Calculated properties

[r2SCAN] Ir (space group Fm-3m), in shear on (001) along [110], other stresses relaxed (remark: past the first instability in r2SCAN): normal strain ε_n across the shear plane at γ = 10.5% = 1.6 %, normal strain ε_n across the shear plane at γ = 14% = 2.7 %, normal strain ε_n across the shear plane at γ = 17.5% = 4.2 %, normal strain ε_n across the shear plane at γ = 21% = 6.0 %
[HSE06] O vacancy in the vicinity of the a-SiO2/a-Al2O3 interface, 1.2 Å into the amorphous Al2O3 from interface 1, at a site bonded to 3 Al (remark: one site in one model; a nearby site is lower; a lower state of another sort isn't counted; includes a wider rearrangement of the stack; a lower structure may be missing; this method missed its lab check): E_t − E_v (+2/0), a-Al2O3 = 3.61 eV, E_c − E(+2/0), amorphous Al2O3 = 1.83 eV, E_t − E_v (+2/0), a-SiO2 = 4.13 eV, E_c − E(+2/0), amorphous SiO2 = 3.34 eV
[r2SCAN] amorphous In-Ga-Zn oxide (In:Ga:Zn = 2:2:1), Ga atom (bonded to 4 O; 3.63 Å from the defect) at interstitial H (charge +1; as a hydroxyl; nearest metals Zn at 2.4 Å, In at 2.6 Å, In at 2.7 Å, Zn at 2.8 Å and Ga at 2.9 Å) (remark: not checked against measurements; a learned potential made the glass; without the cell's charged background, about 0.2 eV higher per unit of positive charge; with the core hole its sign may differ): Ga 1s binding energy shift in the initial-state approximation, relative to the Ga mean in the pristine film = -0.15 eV, Ga 1s binding energy shift in the initial-state approximation, relative to the same atom without the defect = -0.07 eV
[PBE0-D3(BJ)] gaseous As(NMe2)2: interatomic distance between the central arsenic atom and the nitrogen atom of the ligand = 1.838 angstrom, intrinsic atomic orbital (IAO) charge of the central As atom = 0.49 e, atoms-in-molecules (AIM) charge of the central As atom = 0.93 e